Simulation summary

crystal; system; theory; remark; result
removal of one hydrogen atom from an isolated SiH(SH) molecule to leave Si(SH); -; B2GP-PLYP-D3(BJ)//ωB97X-D3(BJ); not checked against measurements; bond dissociation energy D_0 3.09 eV
bare Si(100) in the p(2×2) buckled-dimer reconstruction; "C atom (bonded to H, 2 C and Co; one of 4 alike) of intact adsorbed CoCp(CO)2, coverage 0.85 per nm²"; r2SCAN ΔSCF on r2SCAN+rVV10 geometries; "not checked against measurements; partly dissociated, with a bond stretched by over 18%"; initial-state part of the C 1s shift (relative to C bonded to H, 2 C and Co in gaseous CoCp(CO)2) 0.99 eV
thermal ALD of Ir on Ir(111) from Ir(CH2CHCH2)3, then O2; doses: 10 Pa for 2 s then 100 Pa for 10 s, with 5 s purges; a mean-field microkinetic model on optB88-vdW//rev-vdW-DF2 (worse than guessing on published processes); "this model missed its lab check; the precursor already loosens a ligand as it lands; the model has no sink for the precursor's carbon, so any that stays limits growth"; T_low of the atomic layer deposition window, scanned from 50 to 400 °C 200 °C
noncentrosymmetric orthorhombic Pca2₁ polymorph of HfO2; (111) film at 0% biaxial strain, single domain, axis 1 the long one and 3 along the polarization as counted from fluorite; r2SCAN+rVV10; not checked against measurements; "elastic constant C44 99 GPa; elastic constant C55 100 GPa; elastic constant C66 143 GPa"
a-InGaZnO4 (cooling rate 270 K/ps); "Ga atom (bonded to 5 O; to 4 O without the defect; 2.55 Å from the defect) at interstitial H (charge -1; as a hydroxyl; nearest metals Ga at 2.6 Å, Zn at 2.6 Å, Ga at 2.7 Å, Zn at 2.7 Å and In at 3.0 Å)"; r²SCAN; "not checked against measurements; a learned potential made the glass; it may ionize in a larger cell; metals trap two of the electrons, and in HSE06 such forms are almost never as stable as charge +1; includes a lasting rearrangement of the glass; without the cell's charged background, about 0.2 eV higher per unit of positive charge; with the core hole its sign may differ"; "Ga 1s binding energy shift without final-state effects, relative to the Ga average in the defect-free film 0.12 eV; defect-induced initial-state shift in the Ga 1s binding energy of the same atom 0.19 eV"
MgCl2(10-14) surface; reaction Mg* + Cl* + HCOOH(g) → Mg(HCOO)* + HCl(g) at a top Mg atom (originally bonded to 5 Cl), 1.56 nm² cell; HSE06-D3(BJ)//r2SCAN+rVV10; not checked against measurements; ligand uptake energy (negative = exothermic) -0.07 eV
amorphous In-Ga-Zn-O (In:Ga:Zn = 1:3:2); In atom (bonded to 5 O at 2.02 to 2.27 Å), defect-free, quenched sample 5; LAK on r2SCAN geometries; "such values missed their lab check, which had only other elements; a learned potential made the glass"; nuclear quadrupole interaction constant C_Q(¹¹⁵In) -322 MHz
clean Ru(0001) surface; "surface Ru atom (bonded to 9 Ru, and to C and Hf of the adsorbate; 0.1 Å above the adsorbate-free surface's top heavy atom) beside reacted HfCp2Me2 (split into C11H13Hf (on Ru) and CH3 (on Ru)), coverage 0.99 per nm²"; r2SCAN on r2SCAN+rVV10 geometries; other products may be lower; "Ru Bader charge (ground state) -0.11 e; Bader charge of Ru with the core hole (hole charge included) -0.38 e"
Si-H cleavage reaction between the HF2⁻ anion and the native oxide layer on Si in aqueous media (cluster model: Si(OSiH3)3-H); 3 further explicit waters, etchant at 1 mol/L, associative path; ωB97M-V/SMD//B3LYP-D4; this method missed its lab check; "Gibbs free energy of the reactant complex relative to the separated reactants at 25 °C 37.2 kJ/mol; Gibbs energy of the first transition state relative to the separated reactants (Si-F forms and Si-O forms, 25 °C) 77.9 kJ/mol; Gibbs free energy of the first intermediate (adduct) relative to the separated reactants at 25 °C 67.2 kJ/mol; relative Gibbs energy of the adduct INT2 (25 °C, separated reactants as zero) 35.1 kJ/mol; Gibbs energy of the third transition state relative to the separated reactants (Si-H breaks and H transfer, 25 °C) 78.2 kJ/mol; product-complex free energy at 25 °C, referenced to the free reactants -85.6 kJ/mol"
HBr adsorbed on bare θ-TaN(0001), ending in Ta; coverage 1.12 per nm², intact; RPBE; "the same calculation in r2SCAN+rVV10 missed its lab check; the surface is metastable, as it has a lower form; at best metastable, as a reacted form is lower in r2SCAN+rVV10"; adsorption energy (negative if bound) -0.03 eV
amorphous In-Ga-Zn-O (In:Ga:Zn = 3:1:2); "O atom (bonded to 1 In and 3 Zn; 2.69 Å from the defect) at interstitial H (charge -1; as H on metal; nearest metals In at 1.7 Å, Zn at 2.4 Å, Zn at 2.4 Å, Zn at 2.5 Å and In at 2.8 Å)"; HSE06 on r2SCAN geometries; "such values missed their lab check; a learned potential made the glass; usually not the lowest form at this charge"; nuclear quadrupole coupling constant C_Q of ¹⁷O 4.15 MHz
sinoite (Si2N2O); Ti_Si defect, in its lowest form at each charge; HSE; not checked against measurements; "relaxation volume of the defect with charge 0 8.4 Å³; formation energy sensitivity to equibiaxial tensile strain in the (001) plane for the defect with charge 0, ∂E_form/∂ε -140 meV/%; formation energy change per unit tensile strain under [100] uniaxial stress, defect charge 0 -70 meV/%"
Si3N4(0001) (β phase, NH2: 6.0 nm⁻², NH: 6.0 nm⁻²); "C atom (in C6H19HfN4; bonded to 2 H, N and C; one of 2 alike) of the adsorbed product of the step N-Hf(NEtMe)3* + N2H4 → N-Hf(NEtMe)2(NHNH2)* + HNEtMe (earlier: Hf(NEtMe)4 binds at N-H and loses NEtMe as HNEtMe), coverage 0.67 per nm²"; HSE06 ΔSCF on r2SCAN+rVV10 geometries; "not checked against measurements; the product may have lower forms"; carbon 1s core-electron binding energy shift (ΔCEBE) from C bonded to 2 H, N and C in gaseous tetrakis(ethylmethylamino)hafnium -1.49 eV
Al-terminated Al3Ti(110) with an adlayer of CH3CH(CH3)O; 1.4 nm² cell; rev-vdW-DF2; -; "work function Φ at 3.6 nm⁻² 2.86 eV; Δq_Bader per adsorbate (mean, negative for electron gain) at 3.6 nm⁻² -0.99 e; work function Φ at 4.3 nm⁻² 2.64 eV; Δq_Bader per adsorbate (mean, negative for electron gain) at 4.3 nm⁻² -0.98 e; work function Φ at 5.0 nm⁻² 2.77 eV; Δq_Bader per adsorbate (mean, negative for electron gain) at 5.0 nm⁻² -0.96 e"
the gas-phase reaction ZnMeEt → ZnHMe + C2H4; -; transition-state theory on PBE0-D3(BJ); not checked against measurements; "log10(k∞/s⁻¹) at 200 °C -8.2; log10(k∞/s⁻¹) at 300 °C -4.5; log10(k∞/s⁻¹) at 400 °C -1.8"
rutile TiO2; B_i defect; DD-RSH-CAM; this charge state isn't settled; "nearest-neighbour B–O distance, charge state +3 1.48 Å; nearest-neighbour B–O distance, charge state +2 1.47 Å"
zinc blende SiGe; V_Ge-F_i, an ordered alloy, charge -2, spin 1/2, about Cs symmetry, nucleus: Si with 4 Ge at 2.39 to 2.41 Å, 2.39 Å from the atom with the most spin, mean of 2 alike; PBEsol on HSE06 geometries; the isotropic part lacks core polarization; "²⁹Si isotropic hyperfine coupling constant -7.85 MHz; ²⁹Si anisotropic HFCC A_aniso (A∥ = A_iso + 2A_aniso) -2.03 MHz"
amorphous In-Ga-Zn-O (In:Ga:Zn = 2:1:1); "In atom (bonded to 5 O; 3.41 Å from the defect) at interstitial H (charge -1; as H on metal; nearest metals In at 1.7 Å, Zn at 2.3 Å, Ga at 3.0 Å, In at 3.4 Å and In at 3.4 Å)"; LAK on r2SCAN geometries; "such values missed their lab check, which had only other elements; a learned potential made the glass; usually not the lowest form at this charge; the sign means little, as η is near 1"; nuclear quadrupole interaction constant C_Q(¹¹⁵In) -92 MHz
glassy Ta2O5; reaction Ta-O + NH3 → Ta-NH2 + H-O of one molecule with one Ta-O bond, at the bond with the lowest transition state found; r2SCAN+rVV10; "barely checked against measurements; a learned potential made the glass; probably about 0.2 eV too low, to judge by coupled cluster on molecules; the search is unsure in glasses with a metal; the attacked bond doesn't fully break; a higher saddle may lie on the way"; barrier to reaction from the molecule's energetically most favourable state beside the bond 0.74 eV
amorphous ternary oxide containing gallium and zinc in a mole ratio of 1 to 5; "O atom (bonded to 2 Ga and 1 Zn; to 1 Ga and 3 Zn without the defect; 1.91 Å from the defect) at an O vacancy holding two H (charge +2; as one H on metal and a hydroxyl; the missing O was bonded to 2 Ga and 1 Zn; nearest metals Ga at 1.4 Å, Zn at 1.9 Å, Ga at 2.3 Å, Zn at 3.6 Å and Zn at 3.6 Å)"; LAK on r2SCAN geometries; "such values missed their lab check; a learned potential made the glass; includes a lasting rearrangement of the glass"; nuclear quadrupole coupling constant C_Q of ¹⁷O 4.18 MHz
(101) face of alpha-cristobalite SiO2 carrying 4.9 hydroxyls per square nanometre as single silanols; "surface O atom (bonded to H and Si, and to Al of the adsorbate; 0.1 Å above the adsorbate-free surface's top heavy atom) beside intact adsorbed AlMe3, coverage 0.61 per nm²"; r2SCAN on r2SCAN+rVV10 geometries; -; "O Bader charge (ground state) -1.56 e; Bader charge of O with the core hole (hole charge included) -1.05 e"
isolated Cr⁰–Xe⁰ atom pair; lowest electronic state found, spin-unrestricted; scalar-relativistic r2SCAN; -; "difference between the numbers of majority- and minority-spin electrons at 1.3 Å 4; difference between the numbers of majority- and minority-spin electrons at 1.4 Å 4; difference between the numbers of majority- and minority-spin electrons at 1.5 Å 4; difference between the numbers of majority- and minority-spin electrons at 1.6 Å 4; difference between the numbers of majority- and minority-spin electrons at 1.8 Å 4; difference between the numbers of majority- and minority-spin electrons at 2 Å 6"
GaN (wurtzite), Mg content 16.7% and Ge content 16.7% of cation sites; stress-free, one quasi-random Ga32Mg8Ge8N48 cell; LDA; the same calculation in r2SCAN+rVV10 missed its lab check; "optical dielectric constant normal to the c-axis 5.61; optical dielectric constant along the c-axis 5.80"
removal of one bromine atom from an isolated TiCl2Br molecule to leave TiCl2; -; B2GP-PLYP-D3(BJ)//ωB97X-D3(BJ); not checked against measurements; bond dissociation energy D_0 3.83 eV
AlH3(NEtMe2) adsorbed on hydroxylated α-Al2O3(0001), with 15.3 bridging OH per nm²; coverage 0.73 per nm², intact; r2SCAN+rVV10; -; "shortest bond from adsorbate Al to surface O 1.99 Å; largest Al-N bond length change, adsorbed minus free molecule 0.182 Å; largest Al-H bond length change, adsorbed minus free molecule 0.036 Å; largest C-N bond length change, adsorbed minus free molecule -0.011 Å"
amorphous In-Ga-Zn-O (In:Ga:Zn = 10:1:1); "O atom (bonded to 3 In; 3.09 Å from the defect) at interstitial H (charge +1; as a hydroxyl; nearest metals Zn at 2.4 Å, In at 2.6 Å, Ga at 2.6 Å, In at 2.7 Å and In at 2.8 Å)"; r²SCAN; "such values missed their lab check; a learned potential made the glass"; "nuclear quadrupole coupling constant C_Q of ¹⁷O 3.84 MHz; EFG asymmetry parameter η 0.41"
bare RuO2(110); "surface O atom (bonded to 3 Ru; 3.2 Å below the surface's top heavy atom; one of 6 alike)"; PBEsol ΔSCF on r2SCAN+rVV10 geometries; -; "BE(O 1s) relative to the Fermi edge with single-line experimental calibration 530.62 eV; XPS chemical shift of O 1s from the substrate component 0.78 eV"
amorphous In-Ga-Zn-O (In:Ga:Zn = 3:2:1); "Ga atom (neighbours O at 1.83, 1.90, 1.95 and 2.32 Å; nearest metal Zn at 2.48 Å; 1.93 Å from the defect) with the most spin in its sphere at an O vacancy (charge +1; the missing O was bonded to 1 In, 1 Ga and 2 Zn; nearest metals Ga at 1.9 Å, Zn at 2.2 Å, Zn at 2.2 Å, In at 2.4 Å and In at 3.5 Å)"; HSE06 on r2SCAN geometries; "not checked against measurements; a learned potential made the glass; it may ionize in a larger cell; this method's Ga and In couplings were 30 to 70% too small in two measured radicals; the isotropic part lacks core polarization; this form is never the stable one in HSE06"; "a_iso for ⁶⁹Ga 1327 MHz; ⁶⁹Ga hyperfine tensor principal component with the smallest absolute value 1264 MHz; intermediate-magnitude principal value of the ⁶⁹Ga hyperfine tensor 1269 MHz; principal value of A(⁶⁹Ga) with the largest magnitude 1447 MHz"
the reactant complex of the gas-phase ligand exchange MoOF4 + SiH(CH3)3 → MoH(O)F3 + SiF(CH3)3; singlet; PW6B95-D3(BJ)//ωB97X-D3(BJ); not checked against measurements; enthalpy minus the summed enthalpies of the isolated reactants, all at 298 K -33.7 kJ/mol
periodic stack of TiO2 and ZrO2 (001) layers sharing one rutile lattice; 7 and 1 cation planes in turn, stress-free, space group Pmna, the ideal rutile cell's axes a ≤ b, single domain at 0 K and fixed strain; LDA; "the same calculation in r2SCAN+rVV10 missed its lab check; one mode may be slightly unstable; undoped rutile TiO2 comes out much too soft"; "out-of-plane εr between E = ±1 MV/cm 208; induced polarization P_ind (1 MV/cm, E ⊥ layers) 18.32 μC/cm²; stored energy density at an out-of-plane field of 1 MV/cm 8.68 J/cm³"
V_O near the interface of HfO2/SiO2 on Si0.75Ge0.25(001) pseudomorphically strained to Si; 0.3 Å into the Si0.75Ge0.25 from interface 1, the upper (001) face of Si0.75Ge0.25 against SiO2, total charge 0, reaction: Si-Si + HF → Si-F + H-Si; r²SCAN; "one path at one site in one model; not checked against measurements"; "initial-state energy relative to the isolated neutral site and gas-phase HF 0.11 eV; apparent reaction barrier measured from the isolated neutral site and gaseous HF 1.26 eV; formation energy of the final state from the neutral site and gas-phase HF -0.43 eV"
amorphous In-Ga-Zn oxide (In:Ga:Zn = 1:3:6); "O atom (bonded to 1 In and 3 Zn; 2.90 Å from the defect) at an O vacancy (charge +2; the missing O was bonded to 1 In and 2 Zn; nearest metals In at 2.3 Å, Zn at 2.6 Å, Zn at 2.9 Å, Zn at 2.9 Å and Zn at 3.1 Å)"; r²SCAN; "such values missed their lab check; a learned potential made the glass"; "nuclear quadrupole coupling constant C_Q of ¹⁷O -1.44 MHz; EFG asymmetry parameter η 0.43"